First-principles data

According to PET-MAD-S 1.6 (machine-learned potential), ordered YAl₀.₅Ga₀.₅N₂ (space group P3m1) ((2,2) superlattice) has a volume of 14.6 A^3/atom.

At the DFT (PBE) level, MnFeCoNi₂ (space group Pm) ((1,1) superlattice) shows a volume of 11.6 A^3/atom.

At the DFT (PBEsol) level, ZnInPS (space group R3m) shows a volume of 22.6 A^3/atom.

At the DFT (PBE) level, Fe₄Co₂AgAu (space group Pmmm) ((2,2) superlattice) shows a volume of 13.3 A^3/atom.